Calculated properties

At the rev-vdW-DF2 level, the CH2C(C)CH2 adsorbate on Mo(111) shows a shortest C-Mo distance (adsorbate C, surface Mo) of 2.15 Å, a shortest H-Mo distance (adsorbate H, surface Mo) of 2.06 Å, a length of the longest C-C bond within the adsorbed species of 1.49 Å and a maximum C-H bond length within the adsorbate of 1.14 Å.